Computed values

r²SCAN gives an In atom (bonded to 5 O; 3.92 Å from the defect) at an O vacancy holding one H (charge +1; as H on metal; the missing O was bonded to 1 Ga and 3 Zn; nearest metals Ga at 1.9 Å, Zn at 2.1 Å, Zn at 2.7 Å, Zn at 3.3 Å and Zn at 3.4 Å) in low-density amorphous InGaZnO₄ (5.53 g/cm³) (remark: not checked against measurements; a learned potential made the glass; without the cell's charged background, about 0.2 eV higher per unit of positive charge; with the core hole its sign may differ) an initial-state In 1s core-level shift (CLS) from the mean In binding energy in the defect-free film of 0.02 eV and an initial-state ΔBE(In 1s) vs. the same atom without the defect of 0.00 eV.